Calculated properties

Compound; System; Method; Remark; Transition-state energy relative to the separated reactants [eV]; Activation barrier from the adsorbed state [eV]
amorphous SiO2 with 4.1 OH per nm²; "reaction [C2H3O2]* + MoCl5 → Cl* + [C2H3O2]MoCl4 at a full inhibitor layer of acetic acid (bound by AcOH + OH* → C2H3O2* + H2O; 3.4 per nm²), less one molecule per cell,, 1.45 nm² cell"; rev-vdW-DF2//r2SCAN+rVV10; "not checked against measurements; an unconfirmed saddle; one patch of a glass that a learned potential made; the slab has a lower form"; 0.67; 1.61